{"formula": "a-InGaZnO4 (low density, 4.75 g/cc)", "case": "O atom (bonded to 1 In, 1 Ga and 1 Zn; 2.68 Å from the defect) at an O vacancy (charge +2; the missing O was bonded to 1 In and 2 Ga; nearest metals In at 2.0 Å, Ga at 2.7 Å, Ga at 3.0 Å, Ga at 3.2 Å and Ga at 3.7 Å)", "xc": "r2SCAN meta-GGA", "remark": "such values missed their lab check; a learned potential made the glass; includes a lasting rearrangement of the glass", "¹⁷O quadrupole coupling constant (C_Q) [MHz]": 3.71, "ηQ": 0.57}
{"formula": "amorphous SiO2 with 4.1 OH per nm²", "case": "reaction [C2H3O2]* + Mo(cht)(CO)3 → [C2H3O2]Mo(cht)(CO)2* + CO (Mo(cht)(CO)3 = tricarbonyl(cycloheptatriene)molybdenum) at a full inhibitor layer of acetic acid (bound by AcOH + OH* → C2H3O2* + H2O; 3.4 per nm²), less one molecule per cell,, 1.45 nm² cell", "xc": "r2SCAN+rVV10", "remark": "an unconfirmed saddle; one patch of a glass that a learned potential made; the slab has a lower form", "Bader charge on the reacting O atom in the transition state [e]": -1.24, "Bader charge on the reacting Mo atom in the transition state [e]": 1.43, "Bader charge on the reacting C atom in the transition state [e]": 1.04}
{"formula": "reaction Mo(CH3C(CH2)(CH3)N)((CH3)3CN)(N(CH3)2)2* → Mo((CH3)3CN)(N(CH3)2)2* + CH3C(CH2)(CH3)N* on Mo(111)", "xc": "harmonic transition-state theory on RPBE//rev-vdW-DF2", "remark": "further bonds break past the saddle", "log10(k1/s⁻¹), forward step, T = 200 °C": 12.3, "log10(k1/s⁻¹), forward step, T = 300 °C": 12.4, "log10(k1/s⁻¹), forward step, T = 400 °C": 12.5, "log10 of the reverse reaction rate per site in s⁻¹ at unit coverages and 300 °C": -9.9}
{"formula": "amorphous indium-gallium oxide (1:1 In:Ga)", "case": "O atom (bonded to 1 In and 2 Ga; 3.01 Å from the defect) at interstitial H (charge +1; as a hydroxyl; nearest metals In at 2.7 Å, In at 2.7 Å, In at 2.7 Å, Ga at 3.0 Å and In at 3.3 Å)", "xc": "LAK on r2SCAN geometries", "remark": "such values missed their lab check; a learned potential made the glass", "¹⁷O quadrupole coupling constant (C_Q) [MHz]": 4.24}
{"formula": "gaseous InCl2", "case": "name: indium dichloride", "xc": "ωB97M-V without VV10//ωB97X-D3(BJ)", "remark": "not checked against measurements", "orientationally averaged static electronic polarizability [Å³]": 10.5}
{"formula": "Si(100)-(2×1), with one Cl on each dimer atom", "case": "etch step (*Si)2(*SiCl)SiCl + HCl(g) → (*Si)2SiCl2 + *SiHCl (HCl breaking the Si-Si dimer bond; biaxially strained by +2%), 1.23 nm² cell", "xc": "r2SCAN+rVV10", "ΔZPE‡ (relative to the adsorbed state) [eV]": -0.04, "zero-point energy correction to the TS energy with respect to the isolated reactants [eV]": -0.03, "vibrational zero-point correction to ΔE_ads of the unreacted molecule [eV]": 0.01, "zero-point vibrational energy (ZPVE) contribution to the reaction energy from isolated reactants to product [eV]": 0.07}
{"formula": "H–H bond breaking (H2* → 2 H*) on Ru(0001) at an acac precoverage of 1.9 per nm²", "case": "1.59 nm² cell, acac: acetylacetonate", "xc": "optB88-vdW//rev-vdW-DF2", "remark": "not checked against measurements; an adsorbed state may be short-lived", "ΔE_rxn (species adsorbed separately) [eV]": -0.64}
{"formula": "hydroxylated (-111) face of monoclinic-phase HfO2 bearing 2.3 terminal and 2.3 bridging OH groups per square nanometer", "case": "N atom (in C10H31N5Ta; bonded to H, 2 C and Ta; donating an H bond to O) of reacted Ta(NMe2)5 (turned into C10H31N5Ta (with H from the slab, on Hf and O)), at a coverage of 0.76/nm²", "xc": "r2SCAN on r2SCAN+rVV10 geometries", "remark": "other products may be lower", "atoms-in-molecules (AIM) charge on N in the ground state [e]": -1.19, "net Bader charge of the core-ionized nitrogen atom, core-hole charge included [e]": -1.20, "increase in the adsorbate's Bader electron population with the core hole (an overestimate of the charge transfer)": 0.09}